compound; space group; system; functional; remark; net moment [μB per atom]
(100)-oriented orthorhombic GdVO₃ surface; -; 11.2 Å thick; HSE06 hybrid DFT; not the ground state; 1.80
WRh₂Co; -; (100) surface slab, t_film ≈ 8 Å, surface ∥ parent {0001}_hex; r2SCAN meta-GGA; -; 0.31
(010)-oriented wolframite nickel tungstate surface; -; 5.6 Å thick; r²SCAN+rVV10; not the ground state; 0.33
thulium (Tm); -; (001) surface slab, ca. 8 Å thick, outermost thulium exchanged for zirconium; r2SCAN meta-GGA; doubtful; 1.16
(100)-oriented SmRu₂Ge₂ surface; #139; 4.2 Å thick; v2-sregTM; -; 1.21
(112̄0)-oriented Co₄PtNi surface; #191; 8.0 Å thick; HSE12s; doubtful: the cells may be in different spin or electronic states, so their differences needn't come from the stated change; 1.68
(101)-oriented RbCo₂Se₂ surface; #139; 3.7 Å thick; HSE06 hybrid DFT; -; 0.91
PuOCl; P4/nmm; -; HISS; -; 1.67
CoPt₄; -; (101̄1) surface slab, parent-cubic {733} orientation, thickness of about 7 Å, with replacement of the outermost platinum by nickel; vdW-DF-cx; -; 0.62
Y₄Ru₂Ag; -; (0001) surface slab, around 8 Å in thickness, indices relative to the ordered structure's axes, outermost Y exchanged for Gd; GGA-PBEsol; -; 2.02
FeGeOSe; #29; 2D sheet, 2 layers thick; r2SCAN meta-GGA; not the ground state; 1.00
(112̄0)-oriented CoNi₂Zn surface; #166; 6.3 Å thick; GGA-PBEsol; -; 0.66
MgCe₂Cu₂; #127; -; LDA (VWN); -; 0.07
Ti₄AgZn; -; (110) surface slab, ca. 8 Å thick, outermost silver exchanged for lithium; GGA-PBEsol; -; 0.35
(100)-oriented Fe₂Pt₂Ni₃ surface; #12; 12.2 Å thick; GGA-PBEsol; -; 1.21
(100)-oriented Fe₈Co₂Si surface; #12; 6.9 Å thick; HSE06 hybrid DFT; -; 2.46
(100)-oriented Mn₈Co surface; #139; 11.0 Å thick; GGA-PBEsol; doubtful; 0.02
Sc2Mn2CoAl; C2/m; -; r2SCAN meta-GGA; -; 0.64
(100)-oriented CrGeO₄ surface; #109; 9.3 Å thick; r²SCAN+rVV10; -; 0.33
(110)-oriented BaRu₂O₈ surface; #12; 4.7 Å thick; GGA-PBEsol; -; 0.18
HfFeRhAl; -; (110) surface slab, ca. 9 Å thick, outermost aluminum exchanged for gallium; HSE12; -; 0.28
GdPtSi; -; (110) surface slab, ca. 7 Å thick, outermost platinum exchanged for nickel; r2SCAN meta-GGA; -; 2.46
americium(III) chloride (AmCl₃); #176; (0001) face, 6.2 Å thick; PBEsol+U; -; 1.50
(110)-oriented Sc₂CoGa surface; #225; 6.8 Å thick; r2SCAN meta-GGA; not the ground state; 0.24
CoC4N2H8O4; C2/m; -; r²SCAN+D3(BJ); -; 0.16
(010)-oriented Mn₂Al₃Si₂ surface; #8; 4.5 Å thick; r2SCAN meta-GGA; doubtful: the cell isn't fully relaxed; 0.72
Ag₂PbMnCl₆; #148; -; GGA-PBEsol; -; 0.50
(101̄0)-oriented Hf₂Mn₃Ga surface; #194; 4.2 Å thick; GGA-PBEsol; -; 0.68
Fe2Co; I4/mmm; (110) surface, 4.0 Å film; HSE06 hybrid DFT; doubtful: the cells may be in different spin or electronic states, so their differences needn't come from the stated change; 2.65
(110)-oriented B2 uranium arsenide surface; -; 14.6 Å thick; DFT-LDA; -; 1.22
Rb₂ReBr₆; #225; -; HSE06 hybrid DFT; not the ground state; 0.33
VOCl; Pmmn; -; LDA+U; -; 0.67